Simulation summary

revTPSS predicts that Na2SrTi3Se6 (#12) has a mass density of 4.74 g/cc and a density of states at the Fermi level of 0.36 per eV per atom.

r²SCAN gives Zn3In2N4 (#166) a cell volume per atom of 14 Å³/atom.

r2SCAN+rVV10 predicts that MgSe (Pm-3n) has an E_f of -1.3 eV/atom. In experiments on MgSe (phase not stated), the formation enthalpy is -65.2 kcal/mol (298 K).

r²SCAN predicts that CoMnN (#123) has a mass density of 6.85 g/cc, an energy relative to the most stable decomposition products of 145 meV/atom, an E_coh of 4.49 eV/atom and a density of states at the Fermi level of 0.43 per eV per atom.

GGA-PBEsol predicts that Sc3CrN (#2) has an E_f of -0.6 eV/atom.

r²SCAN predicts that Ta3B (10-14) (#167) has a specific surface energy of 2.7 J/m^2.

r²SCAN predicts that NiAlSb (1 1 0) (#216) (spin polarization neglected) has a specific surface energy of 0.9 J/m^2.

r²SCAN gives Li7Nb2O9 (#2) a mass density of 3.78 g/cc, an energy relative to the most stable decomposition products of 53 meV/atom and an E_coh of 5.20 eV/atom.

r2SCAN+rVV10 predicts that MnRh3Sb4 (#10) has an E_f of -0.4 eV/atom.

r²SCAN predicts that Co2Sn2Ge (#51) has a total magnetic moment per atom of 0.0 Bohr magnetons per atom.

HSE06 fit to orders gives SrLa3Ni2O8 (#38) (transition: either) a Curie–Weiss temperature Θ_CW from a spin-model fit to HSE06 energies of magnetic orders of 178 K.

r²SCAN predicts that TiMoMnRu3Ga2 (1 0 0) (#67) has a specific surface energy of 2.2 J/m^2.

r2SCAN+rVV10 gives Ag2ZnSb (I4/mmm) a cell volume per atom of 19 Å³/atom.

r²SCAN gives ZnPdScF7 (#1) a mass density of 4.12 g/cc, an energy relative to the most stable decomposition products of 92 meV/atom and an E_coh of 4.39 eV/atom.

r2SCAN+rVV10 predicts that LiGeTe2 (#166) has an E_f of -0.4 eV/atom.

r²SCAN predicts that Sr6Ni3O11 (#71) has an elastic shear modulus of 61 GPa and a tensile modulus of 157 GPa.

r²SCAN gives GdFe3Si2 (P63/mmc) an E_f of -0.5 eV/atom.

diffusion Monte Carlo on cohesion (with LDA's fixed nodes, against r2SCAN) gives spinel magnesium scandium selenide (#227) a DMC correction to E_coh of -0.09 eV/atom.

optB88-vdW gives Nb2SeS2 (#11) a total magnetic moment per atom of 0.0 Bohr magnetons per atom.

r²SCAN gives BaVSe4 (#2) a mass density of 4.40 g/cc and an E_coh of 4.02 eV/atom.

r2SCAN+DMFT at 600 K with a fixed double counting, paramagnetic predicts that Hf3Cr2GaN (#227) (double counting: fixed, bands: r2scan, kelvin: 600) has a charge gap of the paramagnetic DMFT solution of 0.0 eV, a DMFT persistent local moment of 1.82 μB and an instantaneous local moment (DFT+DMFT) of 2.71 μB.

r2SCAN+rVV10 predicts that In3As4Br9 (#160) has a mass density of 4.32 g/cc, an energy relative to the most stable decomposition products of 79 meV/atom and an E_coh of 2.77 eV/atom.

r²SCAN predicts that Fe2Rh (#65) has an E_f of -0.2 eV/atom.

r²SCAN gives ScNi4Si3 (Pmmn) an E_f of -0.7 eV/atom.